Computed values

A 2D sheet of InGaSeTe [No. 156] (1-layer) was studied in r²SCAN (remark: doubtful), where its electron affinity equals 3.5 eV.